evGW0@r2SCAN gives tetragonal Pb2HfSnO6 (P4/mmm) a computed smallest direct gap of 2.889 eV.

LDA predicts that triclinic Cu2ZnBr2I2 (P1) has a computed smallest direct gap of 1.285 eV.

HSE06+D3 gives orthorhombic CS2 (Pnma) a computed smallest direct gap of 4.330 eV.

GW (G₀W₀@HSE06) gives orthorhombic Ga2InPAs2 (Imm2) a computed smallest direct gap of 1.627 eV.